First-principles data

| Compound | Case | Theory | Remark | Result |
|---|---|---|---|---|
| SiH$_{2}$Cl$_{2}$ adsorbate on Si-terminated NbSi$_{2}$(10$\bar{1}$2) bearing 5.2 I atoms nm⁻² | slab area 1.53 × 10⁻¹⁴ cm² per cell | RPBE//rev-vdW-DF2 | the same calculation in rev-vdW-DF2 missed its lab check on clean surfaces; the surface itself rearranges | adsorption energy (negative if bound) 0.30 eV |
| alpha-cristobalite SiO$_{2}$ (101) surface carrying 4.9 × 10¹⁴ single silanols/cm² | band of the Mo-Cl stretch of Cl bonded to Mo (one mode per cell) at the reacting site after the step O-MoCl4* + H2O + H2O → O-MoCl3(OH)* + HCl + H2O (earlier: MoCl5 binds at O-H and loses Cl as HCl), computational cell 1.6 nm² in area | rev-vdW-DF2 | such values missed their lab check in r2SCAN+rVV10; the product may have lower forms; less sure, as it couples to atoms that were held | harmonic wavenumber 403 cm-1 |